First-principles data

short-circuited W(110)/Hf₀.₅Zr₀.₅O₂(001)/W(110) capacitor with a polar Pca2_1 film, 8 cation planes thick, ordered alloy, bcc W strained to fit the film, abrupt single-domain model, polarization counted from cubic fluorite, with Ta in place of all the outermost cations and 1/2 O added for each outermost cation at its top interface, polarized toward the top interface
functional: TASK on r2SCAN+rVV10 geometries
remark: not checked against measurements
out-of-plane electric field E_film (negative if opposed to the polarization P): -2.0 MV/cm